DFT results

At the ωB97X-D3(BJ) level, the transition state of the gas-phase ligand exchange SiH2Cl2 + SiH4 → SiH3Cl + SiH3Cl (singlet pathway) shows an absolute value of the imaginary frequency of 228 cm^-1, a Si–Si distance (additional bond between the reactants) of 2.85 Å, a Mayer bond index of the additional Si–Si bond between the reactant fragments of 0.22 and a sum of Hirshfeld atomic charges Σq over the fragment from reactant 1 of -0.12 e.
According to ωB97X-D3(BJ), the first-order saddle point on the gas-phase protolysis pathway from SiH2I2 + H2O2 to SiH2IOOH + HI (singlet pathway) has an absolute value of the imaginary frequency of 177 cm^-1 and a sum of Hirshfeld atomic charges Σq over the fragment from reactant 1 of -0.16 e.
According to ωB97X-D3(BJ), the transition state of the gas-phase abstraction Co(acac)2 + NH2 → Co(CH3C(O)CHC(CH2)O)(acac) + NH3 (quintet path; acac: acetylacetonate) has an absolute value of the imaginary frequency of 1773 cm^-1, a sum of Hirshfeld atomic charges Σq over the fragment from reactant 1 of 0.02 e and a net spin population on the first reactant fragment of 3.43.
According to ωB97X-D3(BJ), the transition state of the gas-phase ligand exchange WO(CH3)2F2 + Al(CH3)3 → WO(CH3)3F + Al(CH3)2F (singlet path, step 2 of 2) has an absolute value of the imaginary frequency of 83 cm^-1 and a sum of Hirshfeld atomic charges Σq over the fragment from reactant 1 of -0.17 e.
At the ωB97X-D3(BJ) level, the transition state of the gas-phase abstraction SiH(N(CH3)2)3 + CH3 → Si(N(CH3)2)3 + CH4 (doublet path) shows an absolute value of the imaginary frequency of 1192 cm^-1, a sum of Hirshfeld atomic charges Σq over the fragment from reactant 1 of 0.06 e and a net spin population on the first reactant fragment of 0.40.
According to ωB97X-D3(BJ), the transition state of the gas-phase abstraction Al(CH3CH(CH3)O)(CH3)2 + H → Al(CH3CH(CH2)O)(CH3)2 + H2 (doublet path) has an absolute value of the imaginary frequency of 1086 cm^-1, a length of the additional Al-H bond between the two reactants of 2.23 Å, a Mayer bond order (MBO) of the additional Al–H bond linking the reactants of 0.18, a sum of Hirshfeld atomic charges Σq over the fragment from reactant 1 of -0.01 e and a net spin population on the first reactant fragment of 0.73.
According to ωB97X-D3(BJ), the gas-phase transition state leading from Ir(CH2CHCH2)(CO)3 and CH3CH2I to the oxidative-addition product Ir(CH2CHCH2)(C2H5)I(CO)3 (singlet pathway) has an absolute value of the imaginary frequency of 436 cm^-1 and a sum of Hirshfeld atomic charges Σq over the fragment from reactant 1 of -0.05 e.
According to ωB97X-D3(BJ), the transition state of the gas-phase ligand exchange ScCl3 + Si(CH3)3(N(CH3)2) → Sc(N(CH3)2)Cl2 + SiCl(CH3)3 (singlet pathway) has an absolute value of the imaginary frequency of 172 cm^-1 and a sum of Hirshfeld atomic charges Σq over the fragment from reactant 1 of -0.11 e.